DFT results

HfS2Se6Ti3, 2D sheet, on the lattice of HfSn3Se6S2; GGA-PBEsol; ionization potential 5.75 eV
tin magnesium oxide SnMgO2, 2D sheet, +3% uniaxial strain along a shortest lattice vector, other dimensions held; r²SCAN (remark: doubtful); ionization potential 3.83 eV
MoSSe3Te2W2, 2D sheet, -0.75% biaxial strain in its plane; HSE06@PBE (remark: doubtful); ionization potential 5.05 eV
TiBr2, sheet, -1.2% uniaxial strain along a shortest lattice vector; r²SCAN; ionization potential 4.63 eV
mercury chloride HgCl2, 2D sheet; GGA-PBE; ionization potential 7.71 eV
Bi4GeSe8Sn, 2D sheet, -1.2% biaxial strain in its plane; HSE (remark: doubtful); ionization potential 5.90 eV
hafnium zirconium sulfide HfZrS4, 2D sheet, +0.8% uniaxial strain along a shortest lattice vector; HSE06@PBE; ionization potential 6.88 eV
HfSTe, 2D sheet, +0.75% biaxial strain in its plane; GGA-PBE (remark: doubtful); ionization potential 5.45 eV